Compound & Case & Theory & Mean q$_B$(Ba) [e] & Mean q$_B$(Hf) [e] & Mean q$_B$(Zr) [e] & Mean q$_B$(O) [e] \\
\hline
polar Pca2₁ phase of Hf$_{0.5}$Zr$_{0.5}$O$_2$ with 3.12 cat.% Ba and compensating vacancies on 1.56% of O sites & Zr$_{16}$Hf$_{15}$BaO$_{63}$ SQS supercell, one configuration, matched to the polar phase's (111) plane at -2% biaxial strain, own lowest-energy orientation & r²SCAN+rVV10 & 1.52 & 2.72 & 2.68 & -1.35 \\